Computed values

aqueous species Hg(C$_{2}$H$_{3}$N$_{3}$)$_{2}$(H$_{2}$O)$_{3}$²⁺, square pyramidal, singlet, ligand bound by 2 ring N, protonated at ring N ×2; ligand, in any protonation state: 1,2,4-triazole; ωB97M-V/SMD//B3LYP-D4 with 12 explicit outer waters; combined IAO charge of all outer-sphere H2O molecules: 0.36 e
aqueous [Bi(NH3)3(H2O)5]³⁺, dodecahedral, singlet; ωB97M-V/SMD//B3LYP-D4 with 12 explicit outer waters; combined IAO charge of all outer-sphere H2O molecules: 0.45 e
aqueous [Ce(C2O4)(OH)(H2O)5]⁺, square antiprismatic, singlet, ligand bound by 2 carboxyl O; ligand, in any protonation state: oxalate; ωB97M-V/SMD//B3LYP-D4 with 12 explicit outer waters; combined IAO charge of all outer-sphere H2O molecules: 0.47 e
[BaF(OH)(H$_{2}$O)$_{4}$] in water, roughly pentagonal pyramidal, singlet; ωB97M-V/SMD//B3LYP-D4 with 12 explicit outer waters; combined IAO charge of all outer-sphere H2O molecules: -0.03 e
aqueous species Ce(H$_{2}$NSO$_{3}$)(H$_{2}$O)$_{8}$²⁺, tricapped trigonal prismatic, doublet, ligand bound by 1 sulfuryl O; ligand, in any protonation state: sulfamate; ωB97M-V/SMD//B3LYP-D4 with 12 explicit outer waters; combined IAO charge of all outer-sphere H2O molecules: 0.57 e
aqueous [Ce(C6H4O2)2(H2O)4]⁻, dodecahedral, doublet, ligand bound by 4 phenolic O; ligand, in any protonation state: catecholate; ωB97M-V/SMD//B3LYP-D4 with 12 explicit outer waters; combined IAO charge of all outer-sphere H2O molecules: -0.41 e
[La(C$_{10}$H$_{12}$N$_{2}$O$_{8}$)(H$_{2}$O)$_{3}$]⁻ dissolved in water, roughly capped square antiprismatic, singlet, ligand bound by 2 amine N and 4 carboxyl O; ligand, in any protonation state: ethylenediaminetetraacetate; ωB97M-V/SMD//B3LYP-D4 with 12 explicit outer waters; combined IAO charge of all outer-sphere H2O molecules: -0.31 e
aqueous species TiO(C$_{2}$H$_{6}$O$_{2}$)(H$_{2}$O)$_{3}$²⁺, octahedral, singlet, ligand bound by 2 alcohol OH, protonated at coordinated alcohol O ×2; ligand, in any protonation state: ethylene glycol; ωB97M-V/SMD//B3LYP-D4 with 12 explicit outer waters; combined IAO charge of all outer-sphere H2O molecules: 0.73 e
aqueous species Ga(C$_{2}$H$_{3}$N$_{3}$)$_{2}$(OH)(H$_{2}$O)$_{3}$²⁺, octahedral, singlet, ligand bound by 2 ring N, protonated at ring N ×2; ligand, in any protonation state: 1,2,4-triazole; ωB97M-V/SMD//B3LYP-D4 with 12 explicit outer waters; combined IAO charge of all outer-sphere H2O molecules: 0.44 e
aqueous species Zr(C$_{5}$H$_{7}$O$_{2}$)$_{2}$(H$_{2}$O)$_{4}$²⁺, square antiprismatic, singlet, ligand bound by 4 carbonyl O; ligand, in any protonation state: acetylacetonate; ωB97M-V/SMD//B3LYP-D4 with 12 explicit outer waters; combined IAO charge of all outer-sphere H2O molecules: 0.58 e
[Co(C$_{10}$H$_{12}$N$_{2}$O$_{8}$)]⁻ dissolved in water, octahedral, singlet, ligand bound by 2 amine N and 4 carboxyl O; ligand, in any protonation state: ethylenediaminetetraacetate; ωB97M-V/SMD//B3LYP-D4 with 12 explicit outer waters; combined IAO charge of all outer-sphere H2O molecules: -0.50 e